First-principles data

Formula & Symmetry & Case & Method & Remark & Surface energy σ [J/m2] \\
\hline
La4CoCu3 & Pmm2 & (001) surface & r²SCAN+rVV10 & - & 0.8 \\
P1 Rh1 Se1 & #198 & (110) surface & DFT (r2SCAN) & - & 1.5 \\
Pt3 Se4 & #166 & (0001) surface & vdW-DF-cx & - & 0.3 \\
Au1 Bi24 S48 Sb7 & #1 & (111) surface & r²SCAN+rVV10 & may be polar & 0.3 \\
Ir1 Ti1 Zr1 & #74 & (211) surface & DFT (r2SCAN) & - & 2.3 \\
Al1 Ir3 Pr2 & #194 & (10$\bar{1}$2) surface & DFT (PBEsol) & - & 1.6 \\
B1 Sb3 Zr5 & #193 & (21$\bar{3}$0) surface & DFT (r2SCAN) & - & 1.3 \\
Ba1 Mg6 Zn4 & #187 & (0001) surface & DFT (r2SCAN) & - & 0.9 \\
Mg2 P2 Zn1 & #156 & (11$\bar{2}$0) surface & r²SCAN+rVV10 & - & 1.0 \\
B4 Mn2 Ta1 & #71 & (110) surface & DFT (r2SCAN) & - & 2.5 \\
Ga1 Zn1 Zr6 & #200 & (321) surface & DFT (r2SCAN) & - & 1.8 \\
ordered Hg$_{0.25}$Zn$_{0.75}$S & #215 & (110) surface & r²SCAN+rVV10 & - & 0.6 \\